{"compound": "methylated amorphous SiO2 (a model of SiOCH), with 2.8 Si-CH3 and 1.4 OH per nm²", "system": "tricarbonyl(trimethylenemethane)ruthenium adsorbed on a full inhibitor layer of bis(dimethylamino)dimethylsilane (bound by SiMe2(NMe2)2 + H* → SiC4H12N* + C2H7N; 0.7 per nm²), 1.45 nm² cell, gas at 10 Pa", "method": "transition-state theory on r2SCAN+rVV10", "remark": "not checked against measurements; one patch of a glass that a learned potential made; the slab may have a lower form; with estimated vibrations", "log10 of the fractional coverage of physisorbed or chemisorbed intact molecules in equilibrium with the gas at 250 °C, not counting reactions": -8.8}
{"compound": "Ru (0001), bare", "system": "methoxo(methyl)bis(methylcyclopentadienyl)hafnium adsorbed on a full inhibitor layer of acetic acid (bound by AcOH → C2H3O2* + ½ H2; 7.6 per nm²), less one molecule per cell,, 10 Pa gas pressure, 1.57 nm² cell", "method": "transition-state theory on rev-vdW-DF2//r2SCAN+rVV10", "remark": "not checked against measurements; with estimated vibrations", "log10 of the fractional coverage of physisorbed or chemisorbed intact molecules in equilibrium with the gas at 250 °C, not counting reactions": -10.9}
{"compound": "amorphous Si3N4 surface with 4.3 NH2 and 4.3 NH groups per nm² after WCl5 reacts with N-H* to form N-WCl4* and release HCl", "system": "H2 adsorbed, 10 Pa gas pressure, 1.16 nm² cell", "method": "transition-state theory on rev-vdW-DF2//r2SCAN+rVV10", "remark": "not checked against measurements; one patch of a glass that a learned potential made; the slab has a lower form", "log10 of the fractional coverage of physisorbed or chemisorbed intact molecules in equilibrium with the gas at 250 °C, not counting reactions": -8.4}
{"compound": "a-Al2O3 with an OH site density of 7.2 sites/nm²", "system": "Mo(CO)6 adsorbed on a full inhibitor layer of acetic acid (bound by AcOH + OH* → C2H3O2* + H2O; 5.4 per nm²), 10 Pa gas pressure, 1.11 nm² cell", "method": "transition-state theory on rev-vdW-DF2//r2SCAN+rVV10", "remark": "not checked against measurements; one patch of a glass that a learned potential made; the reference layer relaxed to a lower form; the slab has a lower form; with estimated vibrations", "log10 of the fractional coverage of physisorbed or chemisorbed intact molecules in equilibrium with the gas at 250 °C, not counting reactions": -9.5}
{"compound": "pristine TiN(100)", "system": "HfCl4 adsorbed on a full inhibitor layer of ethanol (bound by EtOH → C2H5O* + ½ H2; 6.7 per nm²), less one molecule per cell,, 10 Pa gas pressure, 1.78 nm² cell", "method": "transition-state theory on r2SCAN+rVV10", "remark": "not checked against measurements; it binds more strongly between the inhibitors; with estimated vibrations", "log10 of the fractional coverage of physisorbed or chemisorbed intact molecules in equilibrium with the gas at 250 °C, not counting reactions": -8.3}
{"compound": "W (110), bare", "system": "MoCl5 adsorbed on a full inhibitor layer of C6H6 (bound by C6H6 → C6H5* + ½ H2; 2.7 per nm²), 10 Pa gas pressure, 1.48 nm² cell", "method": "transition-state theory on rev-vdW-DF2//r2SCAN+rVV10", "remark": "not checked against measurements; each molecule is taken to wait as the bound ion; it binds more strongly between the inhibitors; the adsorbed precursor is ionized, so this holds only at about one per cell; with estimated vibrations", "log10 of the fractional coverage of physisorbed or chemisorbed intact molecules in equilibrium with the gas at 400 °C, not counting reactions": -3.0}
{"compound": "amorphous InGaZnO4 with 6.9 OH per nm²", "system": "bis(ethylcyclopentadienyl)ruthenium adsorbed on a full inhibitor layer of (dimethylamino)trimethylsilane (bound by SiMe3(NMe2) + H* → SiC3H9* + C2H7N; 3.4 per nm²), less one molecule per cell,, 1.16 nm² cell, gas at 10 Pa", "method": "transition-state theory on rev-vdW-DF2//r2SCAN+rVV10", "remark": "not checked against measurements; one patch of a glass that a learned potential made; the slab has a lower form; with estimated vibrations", "log10 of the fractional coverage of physisorbed or chemisorbed intact molecules in equilibrium with the gas at 250 °C, not counting reactions": -8.6}